Calculated properties

Task: estimate the DD-PBE0 on HSE06 geometries result for substitutional Na on the Mg site adjacent to substitutional N on the O site in B1 MgO (charge +3, spin 1/2, about C1 symmetry, nucleus: Mg with 5 O at 1.87 to 2.47 Å and 1 N at 1.96 Å, 1.96 Å from the atom with the most spin) (remark: the isotropic part lacks core polarization).
Answer: isotropic hyperfine constant a(²⁵Mg) -6.54 MHz and ²⁵Mg axial hyperfine parameter b (A∥ = a + 2b) -1.61 MHz